DFT results

Na4Ca4Mn8Sn3Sb5 (P4mm) was studied in DFT (r2SCAN) (remark: metallic, and in good metals electrons carry most of the heat), where its Debye-averaged speed of sound equals 2.57 km/s, its maximum sound velocity over all directions equals 4.30 km/s, its speed of the slowest acoustic mode in its slowest direction equals 2.12 km/s, its Zac (polycrystalline) equals 18.3 MRayl and its Cahill minimum thermal conductivity κ_min at 300 K equals 0.54 W/(m·K).

Within DFT (r2SCAN), Ga2AlN3 (P3m1) is found to have a Debye-averaged speed of sound of 5.20 km/s, a maximum sound velocity over all directions of 9.09 km/s, a speed of the slowest acoustic mode in its slowest direction of 3.61 km/s, a Zac (polycrystalline) of 43.3 MRayl and a Cahill minimum thermal conductivity κ_min at 300 K of 1.46 W/(m·K).

V3Tl5O12 (C2/c, monoclinic) was studied in r2SCAN+U, where its Debye-averaged speed of sound equals 2.15 km/s, its maximum sound velocity over all directions equals 4.11 km/s, its speed of the slowest acoustic mode in its slowest direction equals 1.71 km/s, its Zac (polycrystalline) equals 26.7 MRayl and its Cahill minimum thermal conductivity κ_min at 300 K equals 0.63 W/(m·K).

Within DFT (r2SCAN), ordered NaTa0.5Nb0.5O2 (P-3m1, trigonal) is found to have a Debye-averaged speed of sound of 4.35 km/s, a maximum sound velocity over all directions of 7.46 km/s, a speed of the slowest acoustic mode in its slowest direction of 3.41 km/s, a Zac (polycrystalline) of 48.6 MRayl and a Cahill minimum thermal conductivity κ_min at 300 K of 1.33 W/(m·K).

Be4CuO4F (R-3m, rhombohedral) was studied in r2SCAN+U, where its Debye-averaged speed of sound equals 5.76 km/s, its maximum sound velocity over all directions equals 11.83 km/s, its speed of the slowest acoustic mode in its slowest direction equals 3.96 km/s, its Zac (polycrystalline) equals 36.3 MRayl and its Cahill minimum thermal conductivity κ_min at 300 K equals 1.79 W/(m·K).

Within DFT (r2SCAN), YGe2Si6O (R-3m, rhombohedral) is found to have a Debye-averaged speed of sound of 4.78 km/s, a maximum sound velocity over all directions of 7.56 km/s, a speed of the slowest acoustic mode in its slowest direction of 3.84 km/s, a Zac (polycrystalline) of 25.5 MRayl and a Cahill minimum thermal conductivity κ_min at 300 K of 1.02 W/(m·K).

Within DFT (r2SCAN), AuLa2NaO6 (P21/c, monoclinic) is found to have a Debye-averaged speed of sound of 2.94 km/s, a maximum sound velocity over all directions of 5.27 km/s, a speed of the slowest acoustic mode in its slowest direction of 2.04 km/s, a Zac (polycrystalline) of 36.1 MRayl and a Cahill minimum thermal conductivity κ_min at 300 K of 0.90 W/(m·K).

SnGa2ZnN4 (P-42m, tetragonal) was studied in DFT (r2SCAN), where its Debye-averaged speed of sound equals 4.12 km/s, its maximum sound velocity over all directions equals 7.39 km/s, its speed of the slowest acoustic mode in its slowest direction equals 2.81 km/s, its Zac (polycrystalline) equals 43.3 MRayl and its Cahill minimum thermal conductivity κ_min at 300 K equals 1.22 W/(m·K).